Relaxed structures from a DFT study of Ga on Hf's site near the interface of amorphous HfO2 on amorphous InGa3Zn2O8

They can include metastable forms and reference structures, such as a clean host or a free molecule. Learned potentials proposed many of the starting structures, and made any amorphous part.

A periodic cell (Ga31Hf39In10O160Zn20, charge +3), relaxed in r2SCAN:
260
Lattice="11 0 0 0 11 0 0 0 25.96" pbc="T T T"
O 6.351 8.336 0.005
Ga 0.88 4.828 0.2
O 0.627 1.317 0.374
Ga 1.82 9.335 0.557
O 4.547 5.719 0.724
O 4.304 10.98 0.657
O 0.52 8.05 0.841
O 3.469 8.445 0.899
Zn 4.756 1.89 0.978
O 10.275 5.824 0.962
In 9.733 2.424 1.091
O 7.657 9.945 1.33
Zn 7.254 0.834 1.72
O 1.849 5.495 1.68
O 7.198 5.856 1.69
Zn 7.089 7.946 1.786
In 9.803 9.795 1.824
O 1.058 10.357 1.94
Ga 1.403 1.286 2.127
O 6.223 2.608 2.144
Zn 5.716 4.568 2.07
Ga 4.507 9.769 2.093
O 3.159 2.023 2.179
Ga 0.533 6.758 2.28
O 8.993 7.788 2.331
O 0.583 3.028 2.384
O 9.316 0.83 2.458
Ga 8.906 5.585 2.531
In 3.487 6.76 2.455
O 8.873 3.7 2.551
Zn 2.644 3.837 2.705
O 5.246 8.075 2.852
O 5.783 0.065 2.988
O 1.733 7.852 3.152
O 4.255 4.9 3.38
O 3.363 10.161 3.488
O 10.592 5.791 3.563
Zn 4.05 1.01 3.707
Zn 7.554 2.834 3.655
Ga 1.517 9.658 3.733
Ga 0.177 4.062 3.899
O 10.299 9.621 3.976
O 1.166 0.75 4.062
O 8.166 6.035 4.28
In 10.073 0.779 4.497
In 9.039 7.943 4.5
Ga 6.737 10.648 4.493
O 1.914 4.263 4.567
Ga 5.434 7.881 4.718
O 7.086 8.884 4.708
O 8.004 0.99 4.928
O 3.472 6.912 4.878
O 10.232 2.955 5.024
O 6.611 3.528 5.141
Ga 3.475 5.066 5.17
O 3.672 1.962 5.276
Ga 7.202 5.186 5.549
O 1.616 9.332 5.595
O 5.873 6.422 5.712
O 5.859 0.254 5.997
In 1.876 1.246 6.02
Ga 2.748 8.033 6.13
Zn 5.035 2.907 6.177
O 4.564 8.698 6.36
O 10.783 0.322 6.547
O 9.711 7.901 6.466
Zn 0.002 9.311 6.67
Ga 7.441 1.15 6.764
Ga 10.405 3.392 6.796
O 4.06 4.531 6.857
Ga 4.713 10.394 7.117
O 1.019 2.65 7.321
O 10.495 5.141 7.286
O 7.897 5.2 7.283
O 3.01 0.039 7.406
Zn 5.626 7.211 7.413
O 6.253 2.331 7.609
O 9.032 2.313 7.555
Ga 9.093 6.613 7.624
O 2.004 7.438 7.705
O 8.264 10.766 7.776
Ga 9.898 0.611 8.197
Zn 0.904 5.877 8.24
O 7.365 7.649 8.238
In 7.665 3.628 8.682
O 0.358 9.827 8.653
O 5.718 10.44 8.661
Ga 4.175 4.678 8.791
Ga 7.428 9.425 8.839
O 4.515 6.665 8.902
Ga 2.156 10.359 8.898
Zn 1.696 2.665 9.038
Zn 5.417 1.581 9.2
O 3.74 2.865 9.168
O 10.162 6.888 9.221
Ga 2.808 7.402 9.444
O 5.977 4.63 9.62
O 2.328 5.476 9.586
O 3.412 9.19 9.584
O 1.894 0.79 9.98
O 9.884 1.019 10.02
Ga 10.688 8.676 9.988
O 7.127 2.045 10.09
O 8.93 9.341 10.099
In 6.304 6.662 10.19
O 8.807 4.175 10.456
O 6.416 8.85 10.479
O 1.29 7.842 10.613
Ga 4.863 9.919 10.585
Ga 9.517 5.879 10.703
O 4.792 0.753 10.792
O 1.111 3.169 10.79
Ga 8.298 0.945 10.999
Zn 0.434 0.427 11.147
In 3.229 2.047 11.223
O 8.122 6.891 11.221
Ga 1.786 4.868 11.398
Zn 7.172 3.505 11.548
O 3.471 4.076 11.695
O 10.919 5.324 11.737
Ga 7.957 8.841 11.666
O 5.052 6.727 11.888
O 0.009 9.595 11.9
In 10.222 3.185 12.083
O 7.739 10.694 12.221
O 4.569 9.472 12.36
O 8.313 2.13 12.483
Ga 4.691 5.087 12.527
Ga 1.054 8.038 12.51
O 10.911 1.299 12.815
O 2.045 6.335 12.827
O 2.725 0.933 12.895
O 6.144 4.082 12.972
Zn 5.671 8.104 13.159
O 1.162 3.689 13.411
O 7.561 8.305 13.377
O 10.55 7.383 13.498
Zn 10.333 10.447 13.502
Zn 3.417 10.255 13.573
O 9.512 4.325 13.813
Hf 0.191 5.474 13.971
O 2.076 8.669 14.016
Hf 7.448 0.867 14.091
Hf 1.477 1.879 14.128
O 4.205 5.227 14.361
Zn 8.93 7.545 14.537
O 5.744 1.964 14.719
Hf 3.138 6.94 14.655
O 8.947 10.75 14.792
O 4.902 7.936 14.93
Hf 5.617 3.969 15.05
O 0.573 10.989 15.081
O 8.463 2.238 15.324
O 6.188 10.566 15.256
O 1.654 5.76 15.397
O 3.066 2.227 15.458
O 3.346 10.508 15.488
Ga 8.832 4.241 15.573
O 7.132 5.113 15.588
O 10.143 5.798 15.776
O 0.408 2.374 15.862
Hf 9.908 1.032 16.142
Hf 1.609 9.557 16.103
Hf 4.738 0.838 16.15
O 7.981 7.867 16.155
Hf 6.154 8.818 16.39
O 2.647 7.698 16.58
O 10.943 8.25 16.598
O 5.232 3.802 16.993
Hf 2.022 2.68 17.132
Hf 0.693 6.461 17.051
O 0.763 4.256 17.418
O 8.659 4.329 17.465
O 5.485 7.164 17.548
O 10.012 10.473 17.504
O 6.099 1.167 17.637
Hf 6.932 5.653 17.735
Hf 9.108 8.569 17.748
O 4.867 9.736 17.744
O 3.628 1.686 17.916
O 9.591 1.914 17.948
O 7.421 9.635 17.95
O 2.178 10.015 17.905
O 2.066 4.738 17.986
Hf 3.67 8.087 18.387
O 1.135 1.54 18.494
O 8.236 6.866 18.669
Hf 5.367 2.8 18.791
Hf 10.067 3.705 18.854
O 10.755 5.826 18.858
O 1.642 7.537 18.976
Hf 10.173 0.446 19.265
O 6.12 4.74 19.297
Hf 6.518 10.969 19.283
Hf 2.772 0.379 19.372
O 3.745 6.304 19.55
O 10.137 8.45 19.534
O 7.012 2.081 19.824
O 4.725 0.892 20.031
Hf 1.732 5.677 20
O 8.816 4.528 20.128
O 3.37 9.367 20.076
O 8.45 10.801 20.136
O 0.778 3.889 20.241
O 0.838 10.754 20.234
O 4.243 3.401 20.393
Hf 9.447 6.496 20.4
O 9.913 2.123 20.475
Hf 0.934 8.768 20.554
O 6.208 9.747 20.976
O 2.408 1.608 21.096
Hf 4.739 5.282 21.111
Hf 7.694 3.238 21.312
O 0.398 6.769 21.285
O 8.088 7.677 21.318
Hf 0.612 2.32 21.54
O 2.671 5.597 21.762
Hf 8.154 9.617 21.825
O 6.638 4.874 21.906
O 5.308 7.147 21.94
Hf 4.426 9.027 21.874
Hf 4.25 1.986 21.989
O 10.317 9.442 21.961
O 2.303 8.424 22.137
O 9.115 5.604 22.38
O 6.265 2.138 22.499
O 4.228 10.946 22.518
O 4.255 3.96 22.864
Hf 7.245 6.628 22.897
O 8.725 2.788 22.988
O 0.497 3.496 23.125
Hf 1.654 6.768 23.114
O 0.457 0.933 23.217
O 7.239 8.662 23.498
O 8.703 10.744 23.506
Hf 10.707 10.149 23.77
Hf 9.647 4.396 23.904
O 3.183 1.706 24.021
O 0.35 8.193 23.998
O 4.319 8.899 24.017
Hf 7.109 2.172 24.407
O 5.816 5.943 24.433
O 3.127 6.351 24.417
O 0.328 5.783 24.527
Hf 3.924 10.846 24.552
O 6.077 0.282 24.662
Hf 1.279 2.177 24.665
O 8.539 6.457 24.66
Hf 4.152 4.453 24.757
O 1.921 10.269 24.949
O 8.039 3.879 25.11
Hf 7.507 9.939 25.128
O 5.427 2.982 25.391
Hf 10.192 7.337 25.409
Hf 4.659 7.429 25.36
O 10.683 3.483 25.53
O 2.345 3.815 25.47
O 9.599 9.393 25.53
Zn 7.206 5.462 25.791
O 8.183 1.222 25.917

A periodic cell (Ga31Hf39In10O160Zn20, charge +1), relaxed in r2SCAN:
260
Lattice="11 0 0 0 11 0 0 0 25.96" pbc="T T T"
O 6.345 8.31 -0.002
Ga 0.855 4.824 0.218
O 0.633 1.308 0.367
Ga 1.821 9.312 0.56
O 4.531 5.696 0.701
O 4.287 10.969 0.662
O 0.607 7.951 0.773
O 3.478 8.432 0.908
Zn 4.76 1.872 1
O 10.249 5.797 0.965
In 9.723 2.424 1.093
O 7.654 9.951 1.333
Zn 7.26 0.846 1.721
O 1.831 5.481 1.699
O 7.185 5.85 1.696
Zn 7.082 7.951 1.815
In 9.756 9.826 1.844
O 1.011 10.325 1.924
Ga 1.389 1.27 2.125
O 6.214 2.602 2.141
Zn 5.726 4.556 2.1
Ga 4.501 9.76 2.104
O 3.146 2.005 2.179
Ga 0.501 6.753 2.281
O 9.059 7.785 2.311
O 0.576 3.016 2.372
O 9.321 0.854 2.479
Ga 8.889 5.572 2.531
In 3.458 6.756 2.463
O 8.875 3.693 2.56
Zn 2.639 3.818 2.708
O 5.227 8.06 2.863
O 5.748 0.048 2.999
O 1.694 7.846 3.158
O 4.24 4.905 3.37
O 3.322 10.147 3.469
Zn 7.548 2.824 3.647
O 10.577 5.776 3.568
Zn 4.028 0.988 3.718
Ga 1.482 9.651 3.736
Ga 0.169 4.05 3.886
O 10.29 9.638 3.994
O 1.161 0.742 4.056
O 8.147 6.056 4.265
In 10.072 0.793 4.514
In 9.058 7.939 4.487
Ga 6.735 10.644 4.479
O 1.901 4.255 4.561
Ga 5.437 7.88 4.72
O 7.097 8.878 4.679
O 7.999 0.986 4.932
O 3.454 6.9 4.879
O 10.234 2.957 5.031
O 6.572 3.564 5.083
Ga 3.458 5.054 5.166
O 3.663 1.957 5.274
Ga 7.196 5.19 5.536
O 1.608 9.322 5.598
O 5.877 6.434 5.724
O 5.86 0.231 5.987
In 1.883 1.236 6.03
Ga 2.745 8.027 6.134
Zn 5.039 2.902 6.164
O 4.561 8.691 6.346
O 9.717 7.901 6.458
O 10.802 0.323 6.551
Zn 0.005 9.31 6.692
Ga 7.435 1.114 6.773
Ga 10.426 3.401 6.801
O 4.06 4.532 6.844
Ga 4.724 10.378 7.124
O 1.033 2.652 7.321
O 7.915 5.195 7.259
O 10.513 5.151 7.284
O 3.018 0.018 7.412
Zn 5.636 7.225 7.423
O 6.281 2.332 7.567
O 9.062 2.313 7.553
Ga 9.097 6.616 7.621
O 2.014 7.446 7.72
O 8.294 10.753 7.779
Ga 9.913 0.627 8.201
O 7.378 7.646 8.25
Zn 0.901 5.893 8.271
O 5.752 10.403 8.633
In 7.671 3.616 8.656
O 0.38 9.83 8.662
Ga 4.182 4.679 8.777
O 4.516 6.661 8.895
Ga 7.43 9.426 8.864
Ga 2.179 10.363 8.924
Zn 1.703 2.69 9.049
Zn 5.427 1.55 9.171
O 3.722 2.899 9.168
O 10.175 6.904 9.212
Ga 2.818 7.409 9.465
O 5.989 4.633 9.602
O 2.32 5.496 9.614
O 3.431 9.193 9.617
O 1.904 0.812 9.978
O 9.906 1.009 10.023
O 7.165 2.034 10.047
Ga 10.701 8.699 10.008
O 8.94 9.331 10.129
In 6.301 6.667 10.2
O 8.826 4.189 10.425
O 6.422 8.861 10.506
O 1.296 7.86 10.624
Ga 9.515 5.894 10.685
Ga 4.859 9.918 10.681
O 4.8 0.744 10.78
O 1.038 3.189 10.776
Ga 8.314 0.956 10.994
Zn 0.46 0.47 11.172
In 3.273 2.031 11.213
O 8.116 6.883 11.218
Ga 1.754 4.853 11.408
Zn 7.134 3.477 11.473
O 3.433 4.056 11.726
O 10.91 5.378 11.748
Ga 7.957 8.818 11.701
O 5.022 6.76 11.867
O 0.061 9.633 11.914
In 10.183 3.217 12.062
O 7.761 10.698 12.216
O 4.565 9.463 12.427
O 8.293 2.154 12.471
Ga 4.651 5.127 12.48
Ga 1.095 8.075 12.525
O 10.845 1.313 12.825
O 2.067 6.367 12.841
O 2.656 0.946 12.878
O 6.145 4.153 12.878
Zn 5.692 8.109 13.211
O 1.141 3.736 13.388
O 7.593 8.299 13.417
O 10.582 7.45 13.509
Zn 10.352 10.424 13.525
Zn 3.466 10.329 13.624
O 9.523 4.357 13.813
Hf 7.46 0.821 14.045
Hf 0.204 5.534 13.963
Hf 1.407 1.912 14.093
O 2.112 8.699 14.062
O 4.233 5.244 14.343
O 5.723 1.94 14.456
Zn 8.924 7.522 14.566
Hf 3.177 6.967 14.669
O 8.966 10.729 14.812
Hf 5.647 3.935 14.907
O 4.927 7.955 14.992
O 0.592 0.01 15.111
O 8.428 2.223 15.315
O 6.207 10.627 15.311
O 2.954 2.195 15.419
O 1.681 5.784 15.396
Ga 8.868 4.178 15.54
O 7.131 5.031 15.597
O 3.428 10.569 15.561
O 10.162 5.893 15.744
O 0.333 2.418 15.851
Hf 4.769 1.048 16.084
Hf 1.683 9.6 16.103
Hf 9.889 1.033 16.157
O 7.935 7.78 16.234
Hf 6.152 8.881 16.451
O 2.684 7.706 16.611
O 10.983 8.289 16.606
O 5.043 3.284 16.682
Hf 0.714 6.486 17.037
Hf 1.995 2.668 17.115
O 0.777 4.278 17.405
O 8.81 4.381 17.395
O 10.054 10.491 17.521
O 6.084 1.099 17.64
Hf 7.103 5.805 17.599
O 5.496 7.154 17.55
Hf 9.172 8.598 17.744
O 3.571 1.656 17.931
O 7.489 9.677 17.923
O 2.188 10.023 17.934
O 9.525 1.899 17.972
O 2.08 4.732 17.992
O 4.953 9.642 17.984
Hf 3.704 8.038 18.431
O 1.077 1.567 18.496
Hf 5.389 2.774 18.708
O 8.32 6.925 18.705
Hf 10.082 3.693 18.837
O 6.213 4.615 18.831
O 10.786 5.842 18.867
O 1.667 7.533 18.995
Hf 10.144 0.44 19.293
Hf 6.478 10.913 19.288
Hf 2.755 0.386 19.378
O 10.181 8.505 19.53
O 3.753 6.258 19.613
O 6.995 2.053 19.821
O 4.702 0.879 20.046
Hf 1.709 5.677 20
O 8.812 4.529 20.089
O 3.3 9.354 20.131
O 0.757 3.893 20.248
O 8.424 10.785 20.157
O 0.834 10.797 20.275
O 4.39 3.442 20.391
Hf 9.469 6.492 20.411
O 9.888 2.124 20.495
Hf 0.972 8.793 20.564
O 6.191 9.729 21.013
O 2.422 1.683 21.084
Hf 7.693 3.221 21.284
Hf 4.63 5.288 21.264
O 0.395 6.795 21.289
O 8.102 7.676 21.318
Hf 0.6 2.313 21.546
O 6.614 4.895 21.782
O 2.598 5.564 21.802
Hf 8.154 9.612 21.849
Hf 4.402 9.039 21.902
Hf 4.271 1.986 21.971
O 5.282 7.157 21.977
O 10.316 9.461 21.968
O 2.286 8.426 22.193
O 9.098 5.581 22.36
O 6.269 2.147 22.501
O 4.212 10.961 22.528
O 4.224 3.954 22.898
Hf 7.243 6.623 22.884
O 8.712 2.793 22.983
O 0.483 3.494 23.124
O 0.461 0.928 23.218
Hf 1.616 6.771 23.15
O 7.26 8.637 23.51
O 8.701 10.734 23.529
Hf 10.698 10.149 23.785
Hf 9.626 4.398 23.912
O 3.171 1.706 24.042
O 0.287 8.179 23.99
O 4.316 8.911 24.03
Hf 7.119 2.166 24.417
O 5.811 5.925 24.411
O 3.118 6.351 24.41
O 0.303 5.776 24.54
O 8.538 6.424 24.64
Hf 3.914 10.856 24.571
O 6.074 0.272 24.672
Hf 1.27 2.183 24.666
Hf 4.142 4.445 24.817
O 1.915 10.242 24.948
O 8.017 3.885 25.105
Hf 7.497 9.929 25.167
O 5.417 2.966 25.396
Hf 10.164 7.338 25.435
Hf 4.666 7.428 25.359
O 10.669 3.475 25.526
O 2.326 3.818 25.488
O 9.607 9.388 25.558
Zn 7.191 5.472 25.797
O 8.21 1.235 25.893

A periodic cell (Ga31Hf39In10O160Zn20, charge +1), relaxed in r2SCAN:
260
Lattice="11 0 0 0 11 0 0 0 25.96" pbc="T T T"
Ga 0.888 4.791 0.203
O 0.651 1.28 0.369
Ga 1.833 9.3 0.542
O 4.534 5.689 0.706
O 4.295 10.951 0.653
O 0.62 7.938 0.754
O 10.275 5.779 0.947
O 3.488 8.416 0.89
Zn 4.766 1.854 0.992
In 9.729 2.406 1.086
O 7.682 9.91 1.323
Zn 7.275 0.81 1.717
O 1.846 5.454 1.691
O 7.198 5.837 1.702
Zn 7.094 7.929 1.799
In 9.778 9.794 1.831
O 1.026 10.301 1.922
Ga 1.401 1.252 2.122
O 6.219 2.593 2.136
Zn 5.72 4.546 2.075
Ga 4.51 9.741 2.09
O 3.158 1.986 2.181
Ga 0.511 6.731 2.261
O 9.075 7.756 2.325
O 0.587 2.994 2.371
In 3.469 6.74 2.441
O 9.33 0.83 2.466
Ga 8.906 5.564 2.532
O 8.892 3.681 2.561
Zn 2.652 3.8 2.706
O 5.235 8.046 2.854
O 5.767 0.031 2.988
O 1.705 7.824 3.144
O 4.248 4.894 3.373
O 3.34 10.126 3.467
Zn 7.541 2.829 3.631
O 10.596 5.757 3.559
Zn 4.037 0.969 3.714
Ga 1.499 9.63 3.728
Ga 0.178 4.033 3.876
O 10.295 9.625 3.993
O 1.172 0.727 4.053
O 8.172 6.037 4.281
In 10.078 0.779 4.498
In 9.058 7.934 4.491
Ga 6.742 10.638 4.48
O 1.91 4.228 4.567
Ga 5.434 7.873 4.71
O 7.095 8.871 4.689
O 8.007 0.98 4.927
O 3.459 6.895 4.884
O 10.259 2.938 5.034
O 6.6 3.547 5.104
Ga 3.461 5.049 5.158
O 3.675 1.948 5.269
Ga 7.203 5.186 5.544
O 1.608 9.308 5.59
O 5.88 6.429 5.718
O 5.864 0.24 5.984
In 1.877 1.268 6.019
Ga 2.746 8.021 6.134
Zn 5.046 2.899 6.157
O 4.559 8.699 6.343
O 10.8 0.328 6.544
O 9.707 7.91 6.471
Zn 0.006 9.317 6.68
Ga 7.439 1.139 6.761
Ga 10.424 3.401 6.8
O 4.063 4.527 6.841
Ga 4.714 10.395 7.111
O 7.906 5.205 7.278
O 10.507 5.153 7.277
O 3.009 0.04 7.402
O 1.022 2.65 7.351
Zn 5.624 7.235 7.408
O 6.277 2.338 7.582
O 9.054 2.322 7.554
Ga 9.094 6.619 7.629
O 2.007 7.452 7.721
O 8.283 10.774 7.777
Ga 9.914 0.63 8.194
Zn 0.892 5.905 8.26
O 7.352 7.657 8.255
O 5.729 10.419 8.634
In 7.673 3.622 8.672
O 0.379 9.848 8.655
Ga 4.195 4.692 8.763
Ga 7.418 9.446 8.847
O 4.501 6.668 8.885
Ga 2.172 10.388 8.914
Zn 1.684 2.712 9.08
Zn 5.425 1.566 9.179
O 3.712 2.933 9.193
O 10.177 6.893 9.222
Ga 2.805 7.424 9.468
O 5.989 4.647 9.607
O 2.299 5.515 9.621
O 3.419 9.208 9.601
O 1.927 0.825 9.998
O 9.921 1.026 10.017
Ga 10.703 8.714 10.002
O 7.154 2.055 10.079
O 8.932 9.318 10.086
In 6.293 6.689 10.178
O 8.826 4.181 10.45
O 6.421 8.904 10.511
O 1.291 7.871 10.637
Ga 9.518 5.882 10.694
Ga 4.84 9.95 10.653
O 4.797 0.777 10.796
O 1.07 3.195 10.84
Ga 8.338 1.009 10.995
Zn 0.477 0.514 11.18
In 3.278 2.089 11.226
O 8.11 6.877 11.201
Ga 1.748 4.909 11.399
Zn 7.148 3.532 11.508
Ga 7.964 8.802 11.662
O 3.4 4.101 11.797
O 10.896 5.357 11.788
O 5.006 6.785 11.837
O 0.02 9.65 11.864
In 10.205 3.22 12.183
O 8.001 10.698 12.257
O 4.538 9.493 12.399
O 8.281 2.179 12.505
Ga 4.651 5.168 12.501
Ga 1.054 8.122 12.541
O 2.731 1.045 12.944
O 10.875 1.29 12.872
O 6.14 4.194 12.915
O 2.026 6.405 12.863
Zn 5.665 8.133 13.18
Zn 9.964 10.507 13.238
O 7.559 8.319 13.375
O 1.041 3.696 13.533
O 10.54 7.464 13.494
Zn 3.492 10.344 13.642
O 9.474 4.395 13.895
Hf 0.168 5.562 14.001
Hf 7.429 0.922 14.123
O 2.061 8.778 14.065
Hf 1.49 1.889 14.191
O 4.235 5.339 14.361
O 5.699 2.034 14.53
Zn 8.893 7.572 14.539
Hf 3.145 7.04 14.675
O 8.922 10.697 14.832
Hf 5.638 4.043 14.965
O 4.887 8.053 14.96
O 0.601 0.254 15.298
O 8.426 2.203 15.347
O 6.16 10.699 15.328
O 1.662 5.803 15.396
O 2.938 2.433 15.537
O 3.361 10.703 15.545
O 7.101 5.171 15.621
Ga 8.866 4.358 15.656
O 10.109 5.969 15.794
Hf 4.715 1.132 16.123
O 0.298 2.453 16.077
Hf 1.625 9.668 16.129
Hf 9.808 0.929 16.204
O 7.932 7.882 16.177
Hf 6.152 8.914 16.433
O 2.683 7.781 16.587
O 0.024 8.305 16.624
O 5.159 3.448 16.805
O 0.041 3.729 16.758
Hf 0.769 6.482 17.063
Hf 2.04 2.967 17.305
O 8.542 4.318 17.488
O 5.468 7.185 17.504
O 10.057 10.442 17.57
O 6.026 1.122 17.661
Hf 6.959 5.745 17.729
Hf 9.153 8.546 17.723
O 7.496 9.684 17.924
O 2.174 10.103 17.924
O 3.546 1.765 17.971
O 9.429 1.819 17.997
O 2.213 4.835 17.993
O 4.966 9.671 17.997
Hf 3.699 8.079 18.425
O 1.055 1.776 18.629
O 10.774 5.663 18.689
O 8.265 6.89 18.679
Hf 5.359 2.787 18.789
Hf 10.017 3.614 18.805
O 1.643 7.495 18.937
O 6.017 4.75 19.144
Hf 10.084 0.418 19.344
Hf 6.434 10.888 19.28
Hf 2.705 0.446 19.396
O 10.175 8.38 19.504
O 3.833 6.457 19.673
O 6.975 2.067 19.833
Hf 1.784 5.6 19.886
O 4.679 0.88 20.048
O 8.773 4.5 20.066
O 3.249 9.383 20.115
O 0.8 10.758 20.22
O 8.386 10.755 20.172
O 0.682 3.918 20.277
O 4.25 3.397 20.402
Hf 9.487 6.427 20.377
O 9.823 2.112 20.527
Hf 0.974 8.741 20.533
O 6.174 9.666 20.983
Hf 4.739 5.274 21.132
O 2.391 1.628 21.15
O 0.414 6.724 21.202
Hf 7.74 3.172 21.317
O 8.133 7.602 21.311
Hf 0.583 2.33 21.534
O 2.66 5.509 21.709
O 6.657 4.834 21.84
Hf 8.142 9.544 21.84
Hf 4.385 8.98 21.881
O 10.315 9.424 21.918
Hf 4.265 1.967 21.999
O 5.328 7.111 22.007
O 2.292 8.348 22.147
O 9.145 5.515 22.344
O 6.283 2.1 22.502
O 4.221 10.909 22.513
O 4.276 3.934 22.876
Hf 7.261 6.566 22.891
O 8.733 2.743 23.029
O 0.509 3.472 23.132
Hf 1.642 6.667 23.068
O 0.443 0.904 23.212
O 7.277 8.588 23.506
O 8.71 10.679 23.5
Hf 10.708 10.105 23.743
Hf 9.643 4.368 23.929
O 0.315 8.127 23.927
O 3.197 1.672 24.026
O 4.311 8.87 24.007
Hf 7.126 2.135 24.426
O 5.841 5.887 24.437
O 3.139 6.306 24.364
O 0.34 5.735 24.522
O 8.572 6.372 24.632
Hf 3.936 10.814 24.552
O 6.089 0.23 24.663
Hf 1.286 2.135 24.658
Hf 4.163 4.415 24.771
O 1.924 10.227 24.928
O 8.043 3.842 25.14
Hf 7.517 9.893 25.154
Hf 4.673 7.39 25.34
O 5.429 2.936 25.393
Hf 10.21 7.308 25.392
O 10.697 3.44 25.527
O 2.351 3.778 25.47
O 9.632 9.35 25.527
Zn 7.222 5.439 25.808
O 8.219 1.188 25.89
O 6.341 8.295 25.946
